Calculated properties

1. clean (110) surface of molybdenum, reaction Mo(PhEt)2 → Mo(PhEt)* + PhEt* (Mo(PhEt)2 = bis(ethylbenzene)molybdenum) at a full inhibitor layer of 3-hexyne (bound by hexyne → C6H9* + ½ H2; 3.3 per nm²), 1.54 nm² slab cell, gas phase at 10 Pa: transition-state theory on optB88-vdW//r²SCAN+rVV10 (remark: not checked against measurements; a surface atom is drawn up, over an unknown barrier; from a constrained structure, not a true saddle; its electronic state is in doubt; the inhibitors move aside, over an unknown barrier; with estimated vibrations) log10 of the forward rate constant from the adsorbed state (s⁻¹) at 250 °C -69.8
2. reaction in water in which HO₂⁻ oxidizes the Ge-H bond of GeH(SiH₃)F-H (a molecular model of SiGe), 3 more waters included explicitly, 1 mol dm⁻³ etchant, oxidation proceeds stepwise: ωB97M-V/SMD//B3LYP-D4 (remark: this method missed its lab check; probably too high, as this functional overestimates saddles with a long O-O bond) electronic energy of the second transition state relative to the separated reactants (H-O forms, Ge-H breaks, O-O breaks and H transfer) 50.2 kJ/mol
3. CH3CCHCCH2 adsorbed on Si-terminated PtSi(011) (axes b < a < c): rev-vdW-DF2 net charge of the adsorbed species by Bader analysis -1.27 e, work function shift on adsorption at 1 adsorbate per 1.58 nm² -0.41 eV, highest adsorbate normal-mode frequency (harmonic approximation) 3104 1/cm
4. hydroxylated α-cristobalite SiO₂(101) with 4.9 single silanols per nm², reaction O-SiPh(OMe)2* + H2O → O-Si(OH)(OMe)2* + C6H6 (co-reactant's ligand exchange; following O-H* + SiPh(OMe)3 → O-SiPh(OMe)2* + MeOH; the grafted Si is bonded to one O of the surface), 1.63 nm² supercell: r²SCAN+rVV10 transition-state interatomic distance of the H–C bond made in the reaction 1.29 angstrom, transition-state interatomic distance of the Si–O bond made in the reaction 1.85 angstrom, TS bond length of the O–H bond that is cleaved 1.32 angstrom, TS bond length of the Si–C bond that is cleaved 2.08 angstrom, lower bound on the size of the imaginary frequency along the reaction coordinate at the TS 914 1/cm
5. [CuF₄]2− in water, square planar, doublet: ωB97M-V/SMD//B3LYP-D4 with no outer waters WBI(Cu–F) 0.21
6. PH3 adsorbed on Ni/Si-terminated NiSi(111): rev-vdW-DF2 (remark: this method missed its lab check on binding energies) harmonic ΔG_ads at 200 °C, 10 Pa 0.37 eV, harmonic ΔG_ads at 300 °C, 10 Pa 0.60 eV, harmonic ΔG_ads at 400 °C, 10 Pa 0.83 eV
7. homogeneous gas reaction in which YCl₃ and AlH₃ swap ligands to yield YHCl₂ and AlH₂Cl: ωB97X-D3(BJ) internuclear separation of the reacting Y–Cl bond in the first reactant 2.43 angstrom, first-reactant Mayer bond order for the Y–Cl bond that undergoes reaction 1.02, Hirshfeld charge q_Y in reactant 1 0.87 e, reacting Al-H bond distance in reactant 2 1.59 angstrom, Al–H Mayer bond order in the second reactant (reacting bond) 0.95, Hirshfeld charge of the aluminum atom in the second reactant 0.49 e
8. monoclinic HfO2 (P21/c), interstitial Mo, net spin 0 μB at charge 0 and 1 μB at charge -1, in a metastable form at charge 0: DFT-r2SCAN generalized coordinate change ΔQ, charge states 0/-1 5.55 amu^½ Å, maximum displacement of any atom between the q = 0 and q = -1 geometries 0.43 angstrom
9. the aqueous cleavage of the Si-N bond of Si(NHSiH3)3-NH2 (a cluster model of silicon nitride) by H2SO4, 3 further explicit waters, etchant at 1 mol/L, its parts already together, associative path: PBE0-D3(BJ)/SMD//B3LYP-D4 (remark: this method missed its lab check; ωB97M-V's Si-N barriers are far below those from measured etch rates) Gibbs free energy barrier at 25 °C (largest rise from the reactants or any preceding minimum) 34.2 kJ/mol, log10 of the Eyring rate constant per bond (s⁻¹) at 25 °C and 1 M preassociated etchant 6.8
10. the reaction RhCp(CO)2(g) → Rh(s) + 5/2 C2H2(g) + 2 CO(g): CCSD(T) with measured sublimation enthalpies ΔH_rxn(298 K) 5.28 eV
11. ferromagnetic Ni(111) with one Ni atom at a depth of 2.0 Å replaced by O, O displaced from the lattice site after relaxation: BEEF-vdW on rescaled rev-vdW-DF2 geometries (remark: the same calculation in rev-vdW-DF2 missed its lab check on pure metals; metastable, as the impurity lies over 1 eV lower away from the site) substitutional formation energy (O from H₂O(g) − H₂(g), Ni to ferromagnetic solid Ni) 2.91 eV, E_seg (vs. equivalent site 4.0 Å deep, negative when this site is preferred) -0.18 eV
12. added Cu atom in a-CaMgSi₂O₆, total charge +1, EF halfway between the band edges, sample mean over cells with the metal at each cell's lowest-energy site: DD-PBE0 on r²SCAN geometries (remark: not checked against measurements; a learned potential made the glass) E_sol vs. isolated Cu atom -2.67 eV
13. InGaZnO₄ (amorphous, low density, 4.75 g/cm³), O atom (bonded to 1 In, 1 Ga and 1 Zn; 3.53 Å from the defect) at interstitial H (charge -1; as a hydroxyl; nearest metals Zn at 2.6 Å, Zn at 2.6 Å, In at 2.7 Å, Ga at 2.8 Å and Ga at 3.1 Å): HSE06 on r²SCAN geometries (remark: such values missed their lab check; a learned potential made the glass; metals trap two of the electrons, and in HSE06 such forms are almost never as stable as charge +1; the sign means little, as η is near 1) ¹⁷O quadrupole coupling constant (C_Q) -4.89 MHz
14. bare Ru(0001), ordered monolayer of the carboxylic acid C13H26O2 (R-COOH → RCOO* + ½ H2, R = dodecyl), 5.29 molecules per nm², 1 per cell: BEEF-vdW on rev-vdW-DF2 geometries (remark: this kind of calculation missed its lab check; such changes were mostly too negative) ΔΦ -1.69 eV
15. indium phosphide (F4̄3m), uniaxial tension along [111] superimposed on a constant hydrostatic pressure of 8 GPa, other stress components relaxed, stress and strain relative to the hydrostatic state: DFT-r2SCAN strain enthalpy at 27.5% tensile strain 555.2 meV atom⁻¹, strain enthalpy at 30% tensile strain 625.6 meV atom⁻¹
16. dissociation of adsorbed cyclo[C(O)CH₂CHCHCHCHCHCH] into cyclo[C(O)CHCHCHCHCHCHCH]* and H* on Cu(111): optB88-vdW//rev-vdW-DF2 (remark: the same calculation in rev-vdW-DF2 missed its lab check) transition-state energy relative to the adsorbed reactant 1.12 eV, ETS relative to the gas-phase reactant 0.01 eV
17. reaction Co(iPr-amd)* → Co(CH3CH(CH2)NC(CH3)NCH(CH3)CH3)* + H* on Co/Si-terminated CoSi(100), iPr-amd: N,N'-diisopropylacetamidinate: harmonic transition-state theory on rev-vdW-DF2 (remark: this method missed its lab check on barriers) log10(k1/s⁻¹), forward step, T = 200 °C 4.5, log10(k1/s⁻¹), forward step, T = 300 °C 6.1, log10(k1/s⁻¹), forward step, T = 400 °C 7.2, log10 of the backward rate constant in site⁻¹ s⁻¹ at 300 °C and unit coverages 5.4
18. reaction ScCpCl* → Sc(Cp)* + Cl* on Al/Sc-terminated Al3Sc(111): rev-vdW-DF2 (remark: this method missed its lab check; the saddle has no imaginary mode on a rigid slab) transition-state energy relative to the adsorbed reactant 0.73 eV
19. amorphous phase of In-Ga-Zn-O with 1:3:2 cation stoichiometry, O atom (neighbours Ga at 1.85 Å (which has 4 O), Ga at 1.85 Å (4 O), Zn at 2.06 Å (4 O)), non-defective cell, melt-quench realization 4, spectrum broadened by 1 eV, photon energies calibrated using the experimental ZnO peak: r²SCAN with half a core hole (remark: not checked against measurements; a learned potential made the glass) O K-edge XAS peak cross-section (1st of 3 peaks) 1.00 Mb, O K-edge XANES peak height (absolute cross section, 2nd of 3 peaks) 1.17 Mb, absolute height of the 3rd of 3 oxygen K-edge absorption peaks 0.48 Mb
20. amorphous phase of In-Ga-Zn-O with 2:1:1 cation stoichiometry, In atom (bonded to 6 O; 3.67 Å from the defect) at an O vacancy holding one H (charge +1; as H on metal; the missing O was bonded to 2 In, 1 Ga and 1 Zn; nearest metals In at 2.1 Å, Zn at 2.2 Å, In at 2.2 Å, Ga at 2.5 Å and Zn at 3.0 Å): LAK on r²SCAN geometries (remark: such values missed their lab check, which had only other elements; a learned potential made the glass) ¹¹⁵In C_Q -257 MHz
21. gas-phase ligand exchange Ru(EtCp)2 + Al(CH3)3 → Ru(EtCp)(CH3) + Al(EtCp)(CH3)2: ωB97X-D3(BJ) entropy of the singlet transition state for step 1 of 2 relative to the separated reactants at 298 K and 1 bar -192.1 J/(mol K), ZPE correction to the TS enthalpy relative to the isolated reactants (singlet surface, step 1 of 2) 2.4 kJ/mol
22. substrate-free cubic CeO₂ film (Fm-3m fluorite phase, (100) orientation, 6 cation layers), with 1 adsorbed H₂O per face in a 29 Å² surface unit cell: PBEsol on r²SCAN+rVV10 geometries (remark: the same calculation in r2SCAN+rVV10 missed its lab check) γ_surf (mean of both faces, relative to the crystal and free H2O at 0 K) 0.75 J/m2, integral adsorption energy per H₂O, starting from the uncovered film (negative for exothermic uptake) -1.627 eV
23. AlN (wurtzite), Ga content 16.7% and Y content 16.7% of cation sites, zero stress, one Al₃₂Ga₈Y₈N₄₈ special quasirandom structure (SQS): r²SCAN+rVV10 longitudinal bulk acoustic wave velocity along the c axis, open circuit 8.76 km/s
24. beta-silicon nitride, C–Mg defect pair (CSi–MgSi), charge -2, C1 symmetry, local vibrational mode: the 3rd highest of 3 found about its light atoms, mostly of atoms other than the defect's C, in a phonon gap: DFT-r2SCAN (remark: further local modes may be missing) fraction of the mode's kinetic energy on one N atom 1.32 Å from the defect C atom 0.35, fraction of the mode's kinetic energy on one N atom 1.41 Å from the defect C atom 0.21, fraction of the mode's kinetic energy on a nearby Si atom (larger contribution of 2 such atoms) 0.17, fraction of the mode's kinetic energy on a nearby Si atom (smaller contribution of 2 such atoms) 0.10, mode kinetic energy fraction on the defect C 0.04
25. amorphous Al2O3 with 7.2 OH per nm², carrying the product of O-H* + Ru(EtCp)2 → O-Ru(EtCp)* + EtCpH, reaction Ru(EtCp)* + H2 → RuH(EtCp)* + H* (with that H on an atom that held the fragment), 1.11 nm² cell: ωB97M-V//r²SCAN+rVV10 (remark: not checked against measurements; one patch of a glass that a learned potential made; the slab has a lower form) saddle-point energy relative to the isolated reactants 0.82 eV, reaction energy with the products still adsorbed, referenced to the separated reactants 0.05 eV
26. amorphous In-Ga-Zn oxide (In:Ga:Zn = 4:1:1), O atom (bonded to 3 In and 1 Ga; 2.61 Å from the defect) at an O vacancy holding two H (charge +2; as one H on metal and a hydroxyl; the missing O was bonded to 3 In and 1 Zn; nearest metals Zn at 1.9 Å, In at 2.1 Å, In at 2.2 Å, In at 2.4 Å and In at 3.6 Å): HSE06 on r²SCAN geometries (remark: such values missed their lab check; a learned potential made the glass) ¹⁷O quadrupole coupling constant (C_Q) 2.90 MHz
27. m-zirconia, Cl–H defect pair (Cl_O–Hᵢ), charge state 0, at the O site coordinated by 3 Zr at 2.05–2.16 Å: DFT-r2SCAN O Bader charge (one atom, 3.1 Å from the defect center) -1.35 e, O Bader charge (one atom, 3.2 Å from the defect center) -1.35 e, Bader charge on a single O atom at 3.4 Å from the defect centre, the lower of 2 distinct values there -1.35 e, net Bader charge of one oxygen atom located 3.4 Å from the center of the defect, for the higher-valued of 2 kinds of site there -1.29 e, Zr Bader charge (one atom, 3.7 Å from the defect center) 2.65 e, O Bader charge (one atom, 3.7 Å from the defect center) -1.35 e
28. Mo(CO)₆ adsorbed on the clean Si-Co-Si-terminated CoSi₂(111) surface, molecular adsorbate, areal density 0.91 nm⁻²: r²SCAN+rVV10 (remark: at best metastable, as a reacted form is lower in r2SCAN+rVV10) d_min(Mo_ads-Si_surf) 2.96 angstrom, d_min(O_ads-Si_surf) 1.80 angstrom, d_min(C_ads-Co_surf) 1.77 angstrom, largest Δr(Mo–C) upon adsorption 0.169 angstrom, largest Δr(C–O) upon adsorption 0.143 angstrom
29. the aqueous cleavage of the Si-H bond of Si(SiH3)(CH3)(OH)-H (a cluster model of silicon with carbon) by HF, 3 further explicit waters, etchant at 1 mol/L, associative path: DLPNO-CCSD(T)/CBS//B3LYP-D4 plus ωB97M-V/SMD solvation (remark: this method missed its lab check; in ωB97M-V/SMD it lies below a neighboring minimum, so is no barrier from that side) Gibbs free energy of the first transition state (Si-F bond formation and 2 H transfers) relative to the separated reactants at 25 °C 84.1 kJ/mol
30. polar orthorhombic (Pca21) HfO2 with In on 18.8% of the cation sites and compensating vacancies on 4.69% of the O sites, stress-free, one quasi-random Hf26In6O61 cell, single domain, axis 1 the long one and 3 along the polarization as counted from fluorite: DFT (LDA) (remark: not checked against measurements; the polar phase is strongly distorted) d31 4.3 pm/V, d32 -1.4 pm/V, d15 6.1 pm/V, d24 16.4 pm/V
31. H₂Se on Si₀.₅Ge₀.₅(100)-(2×1):H, one H on every dimer atom, molecular adsorbate, areal density 0.82 nm⁻²: rev-vdW-DF2//r²SCAN+rVV10 (remark: not checked against measurements; one random arrangement of the alloy) adsorption energy, negative when adsorption is favourable -0.21 eV
32. alpha-germanium, interstitial Si atom (Siᵢ), at the chemical-potential limit giving the lowest formation energy, Δμ(Si) = 0 eV (elemental reference): r²SCAN with HSE06 band edges (remark: an unsure finite-size correction; a lower state may be missing; not checked against measurements) defect formation energy at the valence band maximum (q = +2) 3.52 eV, defect formation energy at the valence band maximum (q = +1) 3.88 eV, defect formation energy at the valence band maximum (q = 0) 4.02 eV, defect formation energy at the valence band maximum (q = -1) 4.87 eV, defect formation energy at the valence band maximum (q = -2) 6.04 eV, formation energy for EF in the middle of the band gap 4.02 eV